InGaBi2 in P3m1 by PBE -> volume 36.8 Å³/atom
Co3Ir in Pmm2 by SevenNet-0 (machine-learned potential) -> volume 11.7 Å³/atom
SnSi3C4 in P-43m, -1.2% uniaxial strain along [111] by MACE-MPA-0 (machine-learned potential) -> volume 11.7 Å³/atom
In3AlSb2As2 in C2, +1.6% biaxial strain in the (100) plane by PBEsol -> volume 30.0 Å³/atom